Calculated properties

At the r2SCAN meta-GGA level, cubic Fr$_2$NaTlF$_6$ (Fm$\bar{3}$m) shows a m$_e$* of 0.72 m_e. According to r2SCAN+U+rVV10, monoclinic MnF$_4$ (C2/c) has a m$_e$* of 2.30 m_e.